Calculated properties

* TiAl (P4/mmm), L10 structure, in compression along [100], other stresses relaxed: r2SCAN (remark: run without spin, though a magnetic state lies lower at the highest stress) transverse strain ε⊥ orthogonal to [010] and the load under an applied compressive strain of 0.8% 0.3 %, transverse strain ε⊥ orthogonal to [010] and the load under an applied compressive strain of 2% 0.7 %, transverse strain ε⊥ orthogonal to [010] and the load under an applied compressive strain of 4% 1.6 %, transverse strain ε⊥ orthogonal to [010] and the load under an applied compressive strain of 6% 2.5 %, transverse strain ε⊥ orthogonal to [010] and the load under an applied compressive strain of 8% 3.4 %, transverse strain ε⊥ orthogonal to [010] and the load under an applied compressive strain of 10% 4.5 %
* atomic O adsorbed on Al/Ru-terminated RuAl(110): rev-vdW-DF2 d_min(O–Al), adsorbate O to surface Al 1.80 Å, d_min(O–Ru), adsorbate O to surface Ru 2.02 Å
* hydrolytic cleavage of the Si-C bond in aqueous Si(CH3)(OH)2-CH3 (a cluster representing a low-k OSG dielectric), 3 further explicit waters, in pure water, dissociative path: ωB97M-V/SMD//B3LYP-D4 (remark: this method missed its lab check) electronic part (gas phase) of the Gibbs activation barrier at 25 °C 154.6 kJ mol⁻¹, ΔΔG‡_solv (continuum model, 25 °C) 2.9 kJ mol⁻¹, ZPE contribution to ΔG‡ at 25 °C -1.3 kJ mol⁻¹, ΔH‡_thermal (25 °C, excl. ZPE) -3.7 kJ mol⁻¹, entropic contribution (−TΔS‡) to the Gibbs free energy of activation at 25 °C 50.3 kJ mol⁻¹
* Ga3AlP4 (P-43m), La on the Al site, an ordered alloy: HSE06 (remark: a charge may not be stable) most positive stable charge state 1 e, minimum stable charge q_min 0.00 e
* polar orthorhombic hafnia (Pca21), F–Sc defect pair (F_O–Sc_Hf), charge +1, spin 1/2, on the O site with 3 Hf at a mean 2.10 Å, about C1 symmetry, nucleus: O with 3 Hf at 2.03 to 2.23 Å, 2.56 Å from the atom with the most spin: HSE06 (remark: a lower, rearranged state exists; the electron may be partly the host's own) smallest-magnitude principal value of the ¹⁷O hyperfine tensor 1.22 MHz, intermediate-magnitude principal value of the ¹⁷O hyperfine tensor 1.54 MHz, largest-magnitude principal value of the ¹⁷O hyperfine tensor -49.9 MHz, core spin-polarisation contribution to A_iso(¹⁷O) 14.5 MHz
* 4H-silicon carbide (P63mc), P–O defect pair (P_C–O_i), 4H polytype, charge 0, spin 1/2, on the quasi-cubic site of C, about C1 symmetry, nucleus: O with 1 P at 1.56 Å and 1 Si at 1.62 Å, part of the defect, 1.62 Å from the atom with the most spin: DD-PBE0 on HSE06 geometries (remark: this charge is never the stable one; probably depends on the cell's size; sensitive to the k-mesh) a_iso(¹⁷O) -47.3 MHz, electron–nuclear dipolar coupling constant T for ¹⁷O (A∥ = A_iso + 2T) -1.03 MHz, ¹⁷O quadrupole coupling constant -5.30 MHz, net unpaired spin inside the atomic Voronoi polyhedron 0.017 electrons
* clean β-Ga2O3(010) surface, band of the Ga-O stretch of O bonded to Ga and Mo (one mode per cell) at the reacting site after the step MoO2Cl2 → MoO2Cl* + Cl*, 1.4 nm² cell: PBEsol (remark: such values missed their lab check in r2SCAN+rVV10; other bonds also changed, which the equation doesn't show; the product may have lower forms) ν̃_harm 479 1/cm
* reaction TiI4(g) + N2H4(g) → TiN(s) + 1/2 N2(g) + 4 HI(g): RPBE//rev-vdW-DF2 (remark: this method missed its lab check, putting depositions too far uphill) ΔE_rxn (electronic) 0.93 eV, Gibbs free energy change at 200 °C for gaseous reactants and products each at 1 bar -1.12 eV, Gibbs free energy change at 300 °C for gaseous reactants and products each at 1 bar -1.42 eV, Gibbs free energy change at 400 °C for gaseous reactants and products each at 1 bar -1.73 eV